Simulation summary

[r2SCAN + Boltzmann transport with a constant mean free path] Hf-Ni compound Hf9Ni11 in I4/m, at the r2SCAN equilibrium geometry (remark: not checked against measurements): transverse ordinary magnetoresistance Δρ/ρ0 (three-axis mean, B × mean free path = 100 T·nm) = 4.5 %, transverse ordinary magnetoresistance Δρ/ρ0 (three-axis mean, B × mean free path = 1000 T·nm) = 110 %, longitudinal orbital MR ratio [ρ(B) − ρ(0)]/ρ(0) at Bℓ = 100 T nm, three-axis mean = 2.1 %, longitudinal orbital MR ratio [ρ(B) − ρ(0)]/ρ(0) at Bℓ = 1000 T nm, three-axis mean = 34 %
[r2SCAN + spin-orbit coupling + Boltzmann transport with a constant mean free path] filled skutterudite LaOs4P12, at the r2SCAN equilibrium geometry (remark: not checked against measurements): transverse ordinary magnetoresistance Δρ/ρ0 (three-axis mean, B × mean free path = 100 T·nm) = 0.81 %, transverse ordinary magnetoresistance Δρ/ρ0 (three-axis mean, B × mean free path = 1000 T·nm) = 31 %, longitudinal orbital MR ratio [ρ(B) − ρ(0)]/ρ(0) at Bℓ = 100 T nm, three-axis mean = 0.55 %, longitudinal orbital MR ratio [ρ(B) − ρ(0)]/ρ(0) at Bℓ = 1000 T nm, three-axis mean = 22 %
[HSE06 + Boltzmann transport with a constant mean free path] lutetium aluminum silicide Lu2AlSi2 in Immm, r2SCAN-relaxed structure, a < b < c (remark: not checked against measurements): transverse ordinary magnetoresistance Δρ/ρ0 (three-axis mean, B × mean free path = 100 T·nm) = 1.3 %, transverse ordinary magnetoresistance Δρ/ρ0 (three-axis mean, B × mean free path = 1000 T·nm) = 37 %, longitudinal orbital MR ratio [ρ(B) − ρ(0)]/ρ(0) at Bℓ = 100 T nm, three-axis mean = 0.56 %, longitudinal orbital MR ratio [ρ(B) − ρ(0)]/ρ(0) at Bℓ = 1000 T nm, three-axis mean = 13 %
[r2SCAN + Boltzmann transport with a constant mean free path] yttrium copper germanide Y3Cu4Ge4 in Immm, r2SCAN-relaxed structure, a < b < c (remark: not checked against measurements): transverse ordinary magnetoresistance Δρ/ρ0 (three-axis mean, B × mean free path = 100 T·nm) = 1.6 %, transverse ordinary magnetoresistance Δρ/ρ0 (three-axis mean, B × mean free path = 1000 T·nm) = 39 %, longitudinal orbital MR ratio [ρ(B) − ρ(0)]/ρ(0) at Bℓ = 100 T nm, three-axis mean = 0.54 %, longitudinal orbital MR ratio [ρ(B) − ρ(0)]/ρ(0) at Bℓ = 1000 T nm, three-axis mean = 10 %
[LAK + Boltzmann transport with a constant mean free path] Nb-Ga compound Nb5Ga13 in Cmmm, r2SCAN-relaxed structure, c < a < b (remark: not checked against measurements): transverse ordinary magnetoresistance Δρ/ρ0 (three-axis mean, B × mean free path = 100 T·nm) = 3.3 %, transverse ordinary magnetoresistance Δρ/ρ0 (three-axis mean, B × mean free path = 1000 T·nm) = 94 %, longitudinal orbital MR ratio [ρ(B) − ρ(0)]/ρ(0) at Bℓ = 100 T nm, three-axis mean = 1.1 %, longitudinal orbital MR ratio [ρ(B) − ρ(0)]/ρ(0) at Bℓ = 1000 T nm, three-axis mean = 16 %
[r2SCAN + Boltzmann transport with a constant mean free path] lanthanum indium germanide La2InGe2 in P4/mbm, at the r2SCAN equilibrium geometry (remark: not checked against measurements): transverse ordinary magnetoresistance Δρ/ρ0 (three-axis mean, B × mean free path = 100 T·nm) = 1.3 %, transverse ordinary magnetoresistance Δρ/ρ0 (three-axis mean, B × mean free path = 1000 T·nm) = 30 %, longitudinal orbital MR ratio [ρ(B) − ρ(0)]/ρ(0) at Bℓ = 100 T nm, three-axis mean = 0.61 %, longitudinal orbital MR ratio [ρ(B) − ρ(0)]/ρ(0) at Bℓ = 1000 T nm, three-axis mean = 15 %
[LAK + Boltzmann transport with a constant mean free path] gamma-TiCu in P4/nmm, at the r2SCAN equilibrium geometry (remark: not checked against measurements): transverse ordinary magnetoresistance Δρ/ρ0 (three-axis mean, B × mean free path = 100 T·nm) = 0.52 %, transverse ordinary magnetoresistance Δρ/ρ0 (three-axis mean, B × mean free path = 1000 T·nm) = 21 %, longitudinal orbital MR ratio [ρ(B) − ρ(0)]/ρ(0) at Bℓ = 100 T nm, three-axis mean = 0.18 %, longitudinal orbital MR ratio [ρ(B) − ρ(0)]/ρ(0) at Bℓ = 1000 T nm, three-axis mean = 5.2 %
[r2SCAN + spin-orbit coupling + Boltzmann transport with a constant mean free path] LiLaSn2 in Cmcm, r2SCAN structure, axes c < a < b (remark: not checked against measurements): transverse ordinary magnetoresistance Δρ/ρ0 (three-axis mean, B × mean free path = 100 T·nm) = 3.7 %, transverse ordinary magnetoresistance Δρ/ρ0 (three-axis mean, B × mean free path = 1000 T·nm) = 76 %, longitudinal orbital MR ratio [ρ(B) − ρ(0)]/ρ(0) at Bℓ = 100 T nm, three-axis mean = 2.8 %, longitudinal orbital MR ratio [ρ(B) − ρ(0)]/ρ(0) at Bℓ = 1000 T nm, three-axis mean = 42 %
[PBEsol + Boltzmann transport with a constant mean free path] Zr2InC MAX phase in P6_3/mmc, at the r2SCAN equilibrium geometry (remark: not checked against measurements): transverse ordinary magnetoresistance Δρ/ρ0 (three-axis mean, B × mean free path = 100 T·nm) = 1.5 %, transverse ordinary magnetoresistance Δρ/ρ0 (three-axis mean, B × mean free path = 1000 T·nm) = 54 %, longitudinal orbital MR ratio [ρ(B) − ρ(0)]/ρ(0) at Bℓ = 100 T nm, three-axis mean = 0.21 %, longitudinal orbital MR ratio [ρ(B) − ρ(0)]/ρ(0) at Bℓ = 1000 T nm, three-axis mean = 4.3 %
[PBEsol + Boltzmann transport with a constant mean free path] epsilon-cobalt monosilicide, at the r2SCAN equilibrium geometry (remark: not checked against measurements): transverse ordinary magnetoresistance Δρ/ρ0 (three-axis mean, B × mean free path = 100 T·nm) = 1.6 %, transverse ordinary magnetoresistance Δρ/ρ0 (three-axis mean, B × mean free path = 1000 T·nm) = 67 %, longitudinal orbital MR ratio [ρ(B) − ρ(0)]/ρ(0) at Bℓ = 100 T nm, three-axis mean = 0.25 %, longitudinal orbital MR ratio [ρ(B) − ρ(0)]/ρ(0) at Bℓ = 1000 T nm, three-axis mean = 5.0 %
[r2SCAN + spin-orbit coupling + Boltzmann transport with a constant mean free path] Zr-Ni-Ga compound ZrNiGa in P-62m, at the r2SCAN equilibrium geometry (remark: not checked against measurements): transverse ordinary magnetoresistance Δρ/ρ0 (three-axis mean, B × mean free path = 100 T·nm) = 0.57 %, transverse ordinary magnetoresistance Δρ/ρ0 (three-axis mean, B × mean free path = 1000 T·nm) = 34 %, longitudinal orbital MR ratio [ρ(B) − ρ(0)]/ρ(0) at Bℓ = 100 T nm, three-axis mean = 0.33 %, longitudinal orbital MR ratio [ρ(B) − ρ(0)]/ρ(0) at Bℓ = 1000 T nm, three-axis mean = 19 %
[r2SCAN + spin-orbit coupling + Boltzmann transport with a constant mean free path] Ta-Be compound Ta2Be17 in R-3m, at the r2SCAN equilibrium geometry (remark: not checked against measurements): transverse ordinary magnetoresistance Δρ/ρ0 (three-axis mean, B × mean free path = 100 T·nm) = 1.6 %, transverse ordinary magnetoresistance Δρ/ρ0 (three-axis mean, B × mean free path = 1000 T·nm) = 43 %, longitudinal orbital MR ratio [ρ(B) − ρ(0)]/ρ(0) at Bℓ = 100 T nm, three-axis mean = 1.0 %, longitudinal orbital MR ratio [ρ(B) − ρ(0)]/ρ(0) at Bℓ = 1000 T nm, three-axis mean = 34 %
[PBEsol + Boltzmann transport with a constant mean free path] lithium silver germanide LiAg2Ge in Fm-3m, at the r2SCAN equilibrium geometry (remark: not checked against measurements): transverse ordinary magnetoresistance Δρ/ρ0 (three-axis mean, B × mean free path = 100 T·nm) = 0.40 %, transverse ordinary magnetoresistance Δρ/ρ0 (three-axis mean, B × mean free path = 1000 T·nm) = 20 %, longitudinal orbital MR ratio [ρ(B) − ρ(0)]/ρ(0) at Bℓ = 100 T nm, three-axis mean = 0.37 %, longitudinal orbital MR ratio [ρ(B) − ρ(0)]/ρ(0) at Bℓ = 1000 T nm, three-axis mean = 16 %
[LAK + Boltzmann transport with a constant mean free path] beta-MoNi4, at the r2SCAN equilibrium geometry (remark: not checked against measurements): transverse ordinary magnetoresistance Δρ/ρ0 (three-axis mean, B × mean free path = 100 T·nm) = 1.0 %, transverse ordinary magnetoresistance Δρ/ρ0 (three-axis mean, B × mean free path = 1000 T·nm) = 31 %, longitudinal orbital MR ratio [ρ(B) − ρ(0)]/ρ(0) at Bℓ = 100 T nm, three-axis mean = 0.58 %, longitudinal orbital MR ratio [ρ(B) − ρ(0)]/ρ(0) at Bℓ = 1000 T nm, three-axis mean = 21 %
[r2SCAN + Boltzmann transport with a constant mean free path] zirconium diphosphide (ZrP2) in Pnma, at the r2SCAN equilibrium geometry, lattice constants ordered b < a < c (remark: not checked against measurements): transverse ordinary magnetoresistance Δρ/ρ0 (three-axis mean, B × mean free path = 100 T·nm) = 2.5 %, transverse ordinary magnetoresistance Δρ/ρ0 (three-axis mean, B × mean free path = 1000 T·nm) = 86 %, longitudinal orbital MR ratio [ρ(B) − ρ(0)]/ρ(0) at Bℓ = 100 T nm, three-axis mean = 0.85 %, longitudinal orbital MR ratio [ρ(B) − ρ(0)]/ρ(0) at Bℓ = 1000 T nm, three-axis mean = 21 %
[LAK + Boltzmann transport with a constant mean free path] Ca-Cu-Al compound CaCu4Al8 in I4/mmm, at the r2SCAN equilibrium geometry (remark: not checked against measurements): transverse ordinary magnetoresistance Δρ/ρ0 (three-axis mean, B × mean free path = 100 T·nm) = 3.6 %, transverse ordinary magnetoresistance Δρ/ρ0 (three-axis mean, B × mean free path = 1000 T·nm) = 86 %, longitudinal orbital MR ratio [ρ(B) − ρ(0)]/ρ(0) at Bℓ = 100 T nm, three-axis mean = 1.3 %, longitudinal orbital MR ratio [ρ(B) − ρ(0)]/ρ(0) at Bℓ = 1000 T nm, three-axis mean = 16 %
[r2SCAN + spin-orbit coupling + Boltzmann transport with a constant mean free path] 1T-TiSe2 in P-3m1, r2SCAN structure (remark: not checked against measurements; without dispersion, so weakly bound layers or chains may lie too far apart; it has a gap, or nearly one, in some functional, so may be no metal; the lattice has imaginary phonons at 295 K in one or more functionals): transverse ordinary magnetoresistance Δρ/ρ0 (three-axis mean, B × mean free path = 100 T·nm) = 1.9 %, transverse ordinary magnetoresistance Δρ/ρ0 (three-axis mean, B × mean free path = 1000 T·nm) = 92 %, longitudinal orbital MR ratio [ρ(B) − ρ(0)]/ρ(0) at Bℓ = 100 T nm, three-axis mean = 0.52 %, longitudinal orbital MR ratio [ρ(B) − ρ(0)]/ρ(0) at Bℓ = 1000 T nm, three-axis mean = 13 %
[r2SCAN + spin-orbit coupling + Boltzmann transport with a constant mean free path] Y-Pt-Ga compound Y3Pt2Ga9 in Immm, r2SCAN-relaxed structure, a < b < c (remark: not checked against measurements): transverse ordinary magnetoresistance Δρ/ρ0 (three-axis mean, B × mean free path = 100 T·nm) = 1.8 %, transverse ordinary magnetoresistance Δρ/ρ0 (three-axis mean, B × mean free path = 1000 T·nm) = 50 %, longitudinal orbital MR ratio [ρ(B) − ρ(0)]/ρ(0) at Bℓ = 100 T nm, three-axis mean = 0.77 %, longitudinal orbital MR ratio [ρ(B) − ρ(0)]/ρ(0) at Bℓ = 1000 T nm, three-axis mean = 16 %
[HSE06 + Boltzmann transport with a constant mean free path] Zr2NiP2 in P63/mmc, r2SCAN structure (remark: not checked against measurements): transverse ordinary magnetoresistance Δρ/ρ0 (three-axis mean, B × mean free path = 100 T·nm) = 3.2 %, transverse ordinary magnetoresistance Δρ/ρ0 (three-axis mean, B × mean free path = 1000 T·nm) = 98 %, longitudinal orbital MR ratio [ρ(B) − ρ(0)]/ρ(0) at Bℓ = 100 T nm, three-axis mean = 1.3 %, longitudinal orbital MR ratio [ρ(B) − ρ(0)]/ρ(0) at Bℓ = 1000 T nm, three-axis mean = 16 %
[PBEsol + Boltzmann transport with a constant mean free path] yttrium copper silicide YCu2Si2 in I4/mmm, at the r2SCAN equilibrium geometry (remark: not checked against measurements): transverse ordinary magnetoresistance Δρ/ρ0 (three-axis mean, B × mean free path = 100 T·nm) = 0.70 %, transverse ordinary magnetoresistance Δρ/ρ0 (three-axis mean, B × mean free path = 1000 T·nm) = 23 %, longitudinal orbital MR ratio [ρ(B) − ρ(0)]/ρ(0) at Bℓ = 100 T nm, three-axis mean = 0.55 %, longitudinal orbital MR ratio [ρ(B) − ρ(0)]/ρ(0) at Bℓ = 1000 T nm, three-axis mean = 21 %
[HSE06 + Boltzmann transport with a constant mean free path] Y2Mo3Si4 in P21/c, r2SCAN structure, axes c < a < b (remark: not checked against measurements): transverse ordinary magnetoresistance Δρ/ρ0 (three-axis mean, B × mean free path = 100 T·nm) = 4.6 %, transverse ordinary magnetoresistance Δρ/ρ0 (three-axis mean, B × mean free path = 1000 T·nm) = 130 %, longitudinal orbital MR ratio [ρ(B) − ρ(0)]/ρ(0) at Bℓ = 100 T nm, three-axis mean = 2.7 %, longitudinal orbital MR ratio [ρ(B) − ρ(0)]/ρ(0) at Bℓ = 1000 T nm, three-axis mean = 34 %
[r2SCAN + Boltzmann transport with a constant mean free path] lithium zinc silicide Li2ZnSi in P6_3/mmc, at the r2SCAN equilibrium geometry (remark: not checked against measurements): transverse ordinary magnetoresistance Δρ/ρ0 (three-axis mean, B × mean free path = 100 T·nm) = 2.4 %, transverse ordinary magnetoresistance Δρ/ρ0 (three-axis mean, B × mean free path = 1000 T·nm) = 54 %, longitudinal orbital MR ratio [ρ(B) − ρ(0)]/ρ(0) at Bℓ = 100 T nm, three-axis mean = 0.22 %, longitudinal orbital MR ratio [ρ(B) − ρ(0)]/ρ(0) at Bℓ = 1000 T nm, three-axis mean = 3.3 %
[PBEsol + Boltzmann transport with a constant mean free path] Y-Au-Sn compound Y2Au2Sn in P4_2/mnm, at the r2SCAN equilibrium geometry (remark: not checked against measurements): transverse ordinary magnetoresistance Δρ/ρ0 (three-axis mean, B × mean free path = 100 T·nm) = 4.2 %, transverse ordinary magnetoresistance Δρ/ρ0 (three-axis mean, B × mean free path = 1000 T·nm) = 79 %, longitudinal orbital MR ratio [ρ(B) − ρ(0)]/ρ(0) at Bℓ = 100 T nm, three-axis mean = 1.5 %, longitudinal orbital MR ratio [ρ(B) − ρ(0)]/ρ(0) at Bℓ = 1000 T nm, three-axis mean = 17 %
[LAK + Boltzmann transport with a constant mean free path] iron aluminum silicide Fe3Al2Si4 in Cmcm, after r2SCAN structural relaxation, unit cell with a < c < b (remark: not checked against measurements): transverse ordinary magnetoresistance Δρ/ρ0 (three-axis mean, B × mean free path = 100 T·nm) = 0.50 %, transverse ordinary magnetoresistance Δρ/ρ0 (three-axis mean, B × mean free path = 1000 T·nm) = 34 %, longitudinal orbital MR ratio [ρ(B) − ρ(0)]/ρ(0) at Bℓ = 100 T nm, three-axis mean = 0.12 %, longitudinal orbital MR ratio [ρ(B) − ρ(0)]/ρ(0) at Bℓ = 1000 T nm, three-axis mean = 4.4 %
[r2SCAN + spin-orbit coupling + Boltzmann transport with a constant mean free path] Co-Ga compound CoGa3 in P4_2/mnm, at the r2SCAN equilibrium geometry (remark: not checked against measurements): transverse ordinary magnetoresistance Δρ/ρ0 (three-axis mean, B × mean free path = 100 T·nm) = 2.5 %, transverse ordinary magnetoresistance Δρ/ρ0 (three-axis mean, B × mean free path = 1000 T·nm) = 76 %, longitudinal orbital MR ratio [ρ(B) − ρ(0)]/ρ(0) at Bℓ = 100 T nm, three-axis mean = 1.7 %, longitudinal orbital MR ratio [ρ(B) − ρ(0)]/ρ(0) at Bℓ = 1000 T nm, three-axis mean = 36 %
[HSE06 + Boltzmann transport with a constant mean free path] half-Heusler MgNiSb in F-43m, r2SCAN structure (remark: not checked against measurements): transverse ordinary magnetoresistance Δρ/ρ0 (three-axis mean, B × mean free path = 100 T·nm) = 0.61 %, transverse ordinary magnetoresistance Δρ/ρ0 (three-axis mean, B × mean free path = 1000 T·nm) = 18 %, longitudinal orbital MR ratio [ρ(B) − ρ(0)]/ρ(0) at Bℓ = 100 T nm, three-axis mean = 0.65 %, longitudinal orbital MR ratio [ρ(B) − ρ(0)]/ρ(0) at Bℓ = 1000 T nm, three-axis mean = 17 %
[PBEsol + Boltzmann transport with a constant mean free path] CoPtO2 in R-3m, r2SCAN structure (remark: not checked against measurements): transverse ordinary magnetoresistance Δρ/ρ0 (three-axis mean, B × mean free path = 100 T·nm) = 1.1 %, transverse ordinary magnetoresistance Δρ/ρ0 (three-axis mean, B × mean free path = 1000 T·nm) = 40 %, longitudinal orbital MR ratio [ρ(B) − ρ(0)]/ρ(0) at Bℓ = 100 T nm, three-axis mean = 0.11 %, longitudinal orbital MR ratio [ρ(B) − ρ(0)]/ρ(0) at Bℓ = 1000 T nm, three-axis mean = 6.1 %
[r2SCAN + Boltzmann transport with a constant mean free path] Hg-Tl compound HgTl in Pm-3m, at the r2SCAN equilibrium geometry (remark: not checked against measurements): transverse ordinary magnetoresistance Δρ/ρ0 (three-axis mean, B × mean free path = 100 T·nm) = 0.36 %, transverse ordinary magnetoresistance Δρ/ρ0 (three-axis mean, B × mean free path = 1000 T·nm) = 13 %, longitudinal orbital MR ratio [ρ(B) − ρ(0)]/ρ(0) at Bℓ = 100 T nm, three-axis mean = 0.13 %, longitudinal orbital MR ratio [ρ(B) − ρ(0)]/ρ(0) at Bℓ = 1000 T nm, three-axis mean = 4.3 %
[r2SCAN + Boltzmann transport with a constant mean free path] lanthanum platinum silicide LaPtSi2 in Cmcm, r2SCAN-relaxed structure, c < a < b (remark: not checked against measurements): transverse ordinary magnetoresistance Δρ/ρ0 (three-axis mean, B × mean free path = 100 T·nm) = 2.1 %, transverse ordinary magnetoresistance Δρ/ρ0 (three-axis mean, B × mean free path = 1000 T·nm) = 44 %, longitudinal orbital MR ratio [ρ(B) − ρ(0)]/ρ(0) at Bℓ = 100 T nm, three-axis mean = 0.82 %, longitudinal orbital MR ratio [ρ(B) − ρ(0)]/ρ(0) at Bℓ = 1000 T nm, three-axis mean = 14 %
[LAK + Boltzmann transport with a constant mean free path] ruthenium antimonide RuSb in Pnma, at the r2SCAN equilibrium geometry, lattice constants ordered b < a < c (remark: not checked against measurements): transverse ordinary magnetoresistance Δρ/ρ0 (three-axis mean, B × mean free path = 100 T·nm) = 1.1 %, transverse ordinary magnetoresistance Δρ/ρ0 (three-axis mean, B × mean free path = 1000 T·nm) = 30 %, longitudinal orbital MR ratio [ρ(B) − ρ(0)]/ρ(0) at Bℓ = 100 T nm, three-axis mean = 0.50 %, longitudinal orbital MR ratio [ρ(B) − ρ(0)]/ρ(0) at Bℓ = 1000 T nm, three-axis mean = 14 %
[r2SCAN + Boltzmann transport with a constant mean free path] BaAu2 in P6/mmm, r2SCAN structure (remark: not checked against measurements): transverse ordinary magnetoresistance Δρ/ρ0 (three-axis mean, B × mean free path = 100 T·nm) = 1.3 %, transverse ordinary magnetoresistance Δρ/ρ0 (three-axis mean, B × mean free path = 1000 T·nm) = 42 %, longitudinal orbital MR ratio [ρ(B) − ρ(0)]/ρ(0) at Bℓ = 100 T nm, three-axis mean = 0.79 %, longitudinal orbital MR ratio [ρ(B) − ρ(0)]/ρ(0) at Bℓ = 1000 T nm, three-axis mean = 12 %
[r2SCAN + spin-orbit coupling + Boltzmann transport with a constant mean free path] Y3Os8B6 in Fmmm, r2SCAN structure, axes a < b < c (remark: not checked against measurements): transverse ordinary magnetoresistance Δρ/ρ0 (three-axis mean, B × mean free path = 100 T·nm) = 2.7 %, transverse ordinary magnetoresistance Δρ/ρ0 (three-axis mean, B × mean free path = 1000 T·nm) = 73 %, longitudinal orbital MR ratio [ρ(B) − ρ(0)]/ρ(0) at Bℓ = 100 T nm, three-axis mean = 0.86 %, longitudinal orbital MR ratio [ρ(B) − ρ(0)]/ρ(0) at Bℓ = 1000 T nm, three-axis mean = 17 %